Calculations on orthorhombic BiBr$_{2}$Cl$_{2}$Li (No. 65) with PBEsol+D3(BJ) yield a lowest optical phonon at the zone centre (negative if imaginary) of -26.39 cm⁻¹.

With Stillinger-Weber (force field), we obtain for HgZnSeTe (P3m1) a lowest optical phonon at the zone centre (negative if imaginary) of 57.67 cm⁻¹.

With PET-OMat-S (machine-learned potential), we obtain for monoclinic CuS$_{4}$Zn (No. 14) a lowest optical phonon at the zone centre (negative if imaginary) of 77.46 cm⁻¹.

Calculations on W4Cr (R-3m) with PET-OMat-S (machine-learned potential) yield a lowest optical phonon at the zone centre (negative if imaginary) of 157.3 cm⁻¹.

With SevenNet-l3i5 (machine-learned potential), we obtain for rhombohedral Li$_{2}$NbO$_{6}$Ta (No. 148) a lowest optical phonon at the zone centre (negative if imaginary) of -99.74 cm⁻¹.

Calculations on Ga3PAsSb (Cm) with PET-MAD-S 1.6 (machine-learned potential) yield a lowest optical phonon at the zone centre (negative if imaginary) of 71.61 cm⁻¹.

With rVV10, we obtain for rhombohedral BiSbSe$_{2}$Te (No. 160) a lowest optical phonon at the zone centre (negative if imaginary) of 45.53 cm⁻¹.

With DFT-PBEsol, we obtain for Ti2SiGe (C2/m) a lowest optical phonon at the zone centre (negative if imaginary) of 80.56 cm⁻¹.

With DFT-PBEsol, we obtain for rhombohedral AsCe$_{2}$N (No. 166) a lowest optical phonon at the zone centre (negative if imaginary) of 106.1 cm⁻¹.

Calculations on monoclinic ordered Sb$_{2}$Te$_{2.5}$Se$_{0.5}$ (No. 8) with SevenNet-0 (machine-learned potential) yield a lowest optical phonon at the zone centre (negative if imaginary) of 28.74 cm⁻¹.

Calculations on TaNbFe4Al2 (R-3m) with DFT-PBE yield a lowest optical phonon at the zone centre (negative if imaginary) of 139.3 cm⁻¹.

With DFT-PBEsol, we obtain for trigonal Cd$_{2}$HgS$_{2}$Te (No. 156) a lowest optical phonon at the zone centre (negative if imaginary) of 21.79 cm⁻¹.

Calculations on In2GaAl2Sb5 (R3m) with DFT-PBE yield a lowest optical phonon at the zone centre (negative if imaginary) of 25.91 cm⁻¹.

With PET-OMAD-S (machine-learned potential), we obtain for monoclinic Ge$_{2}$MoSi$_{2}$Ti (No. 5) a lowest optical phonon at the zone centre (negative if imaginary) of 138.0 cm⁻¹.

Calculations on TiNbSi4 (Pmma) with PET-MAD-S 1.6 (machine-learned potential) yield a lowest optical phonon at the zone centre (negative if imaginary) of 77.05 cm⁻¹.

With DFT-PBE, we obtain for MnCoCuAl (P4mm) (remark: not the ground state) a lowest optical phonon at the zone centre (negative if imaginary) of 168.1 cm⁻¹.

With PET-OMAD-S (machine-learned potential), we obtain for trigonal In$_{6}$PSb$_{5}$ (No. 164) a lowest optical phonon at the zone centre (negative if imaginary) of 31.21 cm⁻¹.

Calculations on tetragonal Ag$_{2}$CoCu (No. 99) with EAM (force field) yield a lowest optical phonon at the zone centre (negative if imaginary) of 90.84 cm⁻¹.

With MACE-MPA-0 (machine-learned potential), we obtain for orthorhombic ordered Hf$_{0.5}$Ti$_{0.5}$N (No. 59) a lowest optical phonon at the zone centre (negative if imaginary) of 131.7 cm⁻¹.

With DFT-PBEsol, we obtain for rhombohedral CGe$_{4}$Si$_{5}$ (No. 160) a lowest optical phonon at the zone centre (negative if imaginary) of 60.40 cm⁻¹.

Calculations on monoclinic CuInSSe (No. 9) with MACE-MPA-0+D3(BJ) (machine-learned potential) yield a lowest optical phonon at the zone centre (negative if imaginary) of 59.33 cm⁻¹.

With DFT-PBEsol, we obtain for monoclinic CHf$_{4}$N$_{3}$ (No. 12) a lowest optical phonon at the zone centre (negative if imaginary) of 123.8 cm⁻¹.

With PBE+D3(BJ), we obtain for monoclinic ordered W$_{0.5}$Mo$_{0.5}$O$_{2}$ (No. 8) a lowest optical phonon at the zone centre (negative if imaginary) of 191.0 cm⁻¹, a mean electronic relative permittivity of 9.346 and a long-wavelength refractive index (mean over directions) of 3.057.

With DFT (LDA), we obtain for orthorhombic CdO$_{4}$Sn$_{3}$ (No. 38) a lowest optical phonon at the zone centre (negative if imaginary) of 71.59 cm⁻¹.

With PET-OMAD-S (machine-learned potential), we obtain for Ba2InBi (Amm2) a lowest optical phonon at the zone centre (negative if imaginary) of 49.64 cm⁻¹.

With MACE-MPA-0 (machine-learned potential), we obtain for orthorhombic HfS$_{4}$Sn (No. 74) a lowest optical phonon at the zone centre (negative if imaginary) of 48.03 cm⁻¹.

Calculations on rhombohedral Cd$_{4}$HgSSe$_{4}$ (No. 160) with PET-OMat-S (machine-learned potential) yield a lowest optical phonon at the zone centre (negative if imaginary) of 20.86 cm⁻¹.

Calculations on L10 PdNi (P4/mmm) with DFT-PBEsol yield a lowest optical phonon at the zone centre (negative if imaginary) of 194.5 cm⁻¹.

Calculations on Bh CoPt (No. 187) with DFT-PBEsol yield a lowest optical phonon at the zone centre (negative if imaginary) of 143.6 cm⁻¹.

With DFT-PBE, we obtain for Hg2SSe (P3m1) a lowest optical phonon at the zone centre (negative if imaginary) of 22.75 cm⁻¹.

Calculations on orthorhombic BrClN$_{2}$Ti$_{2}$ (No. 25) with PBE+D3(BJ) yield a lowest optical phonon at the zone centre (negative if imaginary) of 78.35 cm⁻¹.

Calculations on orthorhombic AgAu$_{2}$CuSn$_{2}$ (No. 71) with PET-MAD-S 1.6 (machine-learned potential) yield a lowest optical phonon at the zone centre (negative if imaginary) of 40.04 cm⁻¹.